Calculations on ZnC4N2H4I2 (No. 11) with r²SCAN+rVV10 yield a Vzz at the Zn nucleus of 2.01 ×10²¹ V/m², an asymmetry parameter η of the Zn EFG tensor of 0.43, a size of the Zn NMR quadrupolar coupling CQ of 5.93 MHz, a highest NQR transition frequency for Zn of 1.72 MHz, a Vzz at the N nucleus of -6.96 ×10²¹ V/m² and an asymmetry parameter η of the N EFG tensor of 0.37. Calculations on PmBr2F (No. 160) with HSE (remark: 4f levels left out) yield a calculated VBM–CBM gap of 4.79 eV. With r²SCAN, we obtain for La2H2TeS (No. 164) an electron effective mass for density of states calculations of 0.43 m0, an effective density of states in the conduction band at 300 K of 7e+18 per cm³, a gap to the next-higher conduction band of 0.41 eV, an effective mass (holes) of 1.7 m0, a density of states effective mass of holes of 2.9 m0 and a 300 K effective density of valence-band states NV of 1.3e+20 per cm³. With r²SCAN, we obtain for Mg2Ni3Sn (No. 166) a L* of 78, a CIELAB a* of 3, a color parameter b* of 4 and a chroma (C*ab) of 6.